Cl impurity in the Σ17 (410)/[001] symmetrical tilt grain boundary of fcc Cu, solute coverage of one atom per 0.79 nm²; DFT-PBEsol (remark: the same calculation in r2SCAN missed its lab check); segregation energy at the preferred site with respect to the substitutional position in bulk Cu (negative = exothermic): -1.13 eV